Calculated properties

Q: What does PET-MAD-S 1.6 (machine-learned potential) give for a neutral H interstitial in LaRhZn11 (space group P-1) (26-atom cell, from the pure elements)?
A: The defect formation enthalpy ΔHf is 0.27 eV.

Task: estimate the DFT (LDA) result for a neutral Ge-site vacancy (next to 3 C and 1 Si) in CGeSi3 (space group Cm) (40-atom supercell, elemental reference states) (remark: doubtful: it includes the strain energy of another functional's geometry).
Answer: defect formation enthalpy ΔHf 3.43 eV

Task: estimate the DFT-HSE06 result for a neutral Sn-site vacancy in BaMg6Sn2 (space group P4/mmm) (36-atom supercell, elemental reference states) (remark: doubtful: it includes the strain energy of another functional's geometry).
Answer: defect formation enthalpy ΔHf 1.50 eV

Q: What does SevenNet-l3i5 (machine-learned potential) give for a neutral Ga interstitial in AlGaPSb (space group P-4m2) (32-atom supercell, elemental reference states)?
A: The defect formation enthalpy ΔHf is 2.03 eV.

Q: What does DFT-r2SCAN give for a neutral Hf antisite on the Sb site in half-Heusler HfRuSb (24-atom supercell, elemental reference states)?
A: The defect formation enthalpy ΔHf is 0.42 eV.

Task: estimate the DFT-HSE06 result for a neutral F-site vacancy (site 3 of 3) in CrF6GaIn (space group C2) (27-atom supercell, elemental reference states).
Answer: defect formation enthalpy ΔHf 4.88 eV

Task: estimate the mBEEF result for a neutral Ti antisite on the Ru site in RuTi2 (space group Cmcm) (36-atom cell, Ti-rich growth conditions) (remark: doubtful: it includes the strain energy of another functional's geometry).
Answer: defect formation enthalpy ΔHf 0.54 eV

Task: estimate the DFT-r2SCAN result for the neutral Cu interstitial in S8Sn3V (space group R-3m) (24-atom supercell, elemental reference states) (remark: doubtful: the reference from which the result counts may be unsound).
Answer: defect formation enthalpy ΔHf -1.58 eV

Task: estimate the DFT-r2SCAN result for a neutral S vacancy (site 4 of 4) in Zn7S4Se3 (space group Cm) (28-atom cell, from the pure elements).
Answer: defect formation enthalpy ΔHf 4.07 eV

Q: What does DFT (LDA) give for a neutral Sn-site vacancy (next to 4 Si) in Ge2Si4Sn (space group Imm2) (28-atom supercell, elemental reference states) (remark: doubtful: a label or description may not fit the structure that was computed)?
A: The defect formation enthalpy ΔHf is 1.99 eV.

Q: What does r2SCAN+SOC give for a neutral In vacancy in BaAuIn2Ge (space group I4mm) (25-atom cell, from the pure elements) (remark: doubtful: it includes the strain energy of another functional's geometry)?
A: The defect formation enthalpy ΔHf is 0.89 eV.

Task: estimate the AM05 result for a neutral In antisite on the Co site in CoIn5La (space group P4/mmm) (28-atom supercell, elemental reference states) (remark: doubtful: it includes the strain energy of another functional's geometry).
Answer: defect formation enthalpy ΔHf 0.71 eV

Q: What does DFT-PBEsol give for a neutral Ag-site vacancy (site 1 of 5) in Ag12Au3In (space group P4/mmm) (32-atom supercell, elemental reference states)?
A: The defect formation enthalpy ΔHf is 0.90 eV.

Task: estimate the vdW-DF2 result for a neutral Ga-on-La antisite in La2Au4Ga3Sb (space group P-4m2) (30-atom cell, from the pure elements) (remark: doubtful: it includes the strain energy of another functional's geometry).
Answer: defect formation enthalpy ΔHf 3.09 eV

Task: estimate the DFT-PBEsol result for the neutral H interstitial in CsK2O8P2Sc (space group P-3m1) (28-atom supercell, elemental reference states) (remark: doubtful).
Answer: defect formation enthalpy ΔHf 2.58 eV

Q: What does DFT-r2SCAN give for a neutral Zr-site vacancy (site 1 of 2) in C5Nb2WZr2 (space group Cm) (30-atom supercell, elemental reference states)?
A: The defect formation enthalpy ΔHf is 6.42 eV.